* CsO₃RbSn₂ in #166, P on the O site (P_O), 1 in 12: PBEsol (remark: doubtful) net spin moment of the cell 0.333 μB, largest spin moment on one atom 0.132 μB